Computed values

Crystal; Symmetry; Functional; Volume [Å³ per atom]
tetragonal Be2CuBTe4; No. 82; r²SCAN; 22.2